crystal; space group; case; method; remark; relaxation volume of the defect with charge -2, electron chemical potential at the VBM [Å³]; relaxation volume for q = -2, E_F at the CBM [Å³]; slope of defect formation energy vs. (001) biaxial tensile strain, charge state -2, Fermi level at VBM [meV/%]; minimum ∂E_form/∂ε over orientations, uniaxial tension along [100] with lateral relaxation, charge state -2, Fermi level at E_v [meV/%]; max ∂E_form/∂ε for [100] uniaxial stress, tension positive, maximum taken over orientations, charge state q = -2, ε_F = VBM [meV/%]
wurtzite AlN; P63mc; Ge on Al's site next to interstitial H, in its lowest form at each charge; DFT-r2SCAN; "the pair may not be bound; not checked against measurements"; 13.9; 0.4; -347; -131; -110